compound  space group  system  functional  average outward displacement of the defect's nearest neighbors [angstrom]  largest displacement of a host atom [angstrom]
CdPb5Se3Te3  P3m1, No. 156  neutral Te-site vacancy (site 1 of 3), 36-atom supercell  HSE06  -0.141  0.375